Calculations on gaseous IrCp(CO)(NMe3) (name: carbonyl(cyclopentadienyl)(trimethylamine)iridium) with binary-encounter-Bethe (BEB) theory on G0W0 levels//ωB97X-D3(BJ) (remark: not checked against measurements) yield a total electron ionization (EI) cross-section maximum of 36.4 Å² and an electron energy at the ionization cross section maximum of 72 eV.